rock-salt baria (Fm$\bar{3}$m), (001)-oriented surface, 5.5 Å film / r2SCAN / surface energy: 0.33 J/m2
HfZrC2 (P4/mmm), (110) surface, 9.4 Å film / LDA (VWN) (remark: doubtful: it includes the strain energy of another functional's geometry) / surface energy: 2.07 J/m2